DFT results

Crystal & Symmetry & Case & Method & Remark & Result \\
\hline
O4PV & I41/a & - & HSE & doubtful & calculated min. direct gap 2.166 eV \\
TaW3 & Pm-3n & +2% (110) biaxial strain & GGA-PBEsol & - & mass per unit volume 18.14 g/cc; average distance from each atom to its closest neighbor 2.621 Å; smallest first-neighbour distance of tungsten 2.543 Å; largest W–ligand distance in the first coordination shell 3.173 Å; lattice strain perpendicular to the (110) planes -1.988 % \\
ordered Si0.25Ge0.75O2 & C2 & - & GLLB-SC & - & electron effective mass 0.56 m0 \\
PbSnPBi & R3m & - & AM05 & - & volume per atom 34 A^3/atom \\